Simulation summary

PhSH adsorbed on α-cristobalite SiO2(101) with 2.4 OSiMe3 and 2.4 OH per nm², not dissociated, surface concentration 0.61E14 cm-2 by r2SCAN+rVV10 (remark: distant slab atoms move, so it may depend on the cell's size; one of several forms of this termination) -> shortest hydrogen bond donated by the adsorbate's S-H group, H···O distance 2.26 Å
m-HfO₂, O–O defect pair (Oᵢ–Oᵢ), charge -1, spin 1/2, about C1 symmetry, nucleus: Hf with 8 O at 2.05 to 2.33 Å, 2.16 Å from the atom with the most spin by DD-PBE0 on HSE06 geometries (remark: this charge is never the stable one; the isotropic part lacks core polarization) -> isotropic hyperfine coupling constant of ¹⁷⁷Hf -19.6 MHz, dipolar ¹⁷⁷Hf hyperfine coupling constant T (A∥ = a_iso + 2T) -0.62 MHz
amorphous TiN with one added Mo atom, geometry-optimized from the largest cavities, site average by RPBE on r2SCAN geometries (remark: the same calculation in r2SCAN missed its lab check; a learned potential made the glass; the glass settled further at some sites; single hops understate the barrier to diffusion) -> lowest single-hop migration barrier 1.91 eV, solution energy at the saddle point of the lowest-barrier hop, relative to bulk Mo 2.95 eV
gas-phase reaction Se(OiPr)2 → Se(OiPr) + OiPr by PBE0-D3(BJ) -> Se-L bond length in the reactant (L = leaving ligand, bound through O) 1.777 Å, total bond order to the leaving ligand (Wiberg-Mayer analysis) 0.88, reciprocal of the compliance constant of the bond that breaks 349 N/m, total Bader charge of the departing ligand in the reactant complex -0.48 e, electronic dissociation energy to frozen fragments 253 kJ mol⁻¹